* zincite (ZnO), C incorporated on the O sublattice (C_O), charge -1, spin 1/2, about C1 symmetry, nucleus: Zn with 1 C at 1.95 Å and 3 O at 1.99 to 2.03 Å, 1.95 Å from the atom with the most spin: r2SCAN on HSE06 geometries quadrupole coupling constant of ⁶⁷Zn -18.1 MHz, Voronoi atomic spin population ρ 0.051 electrons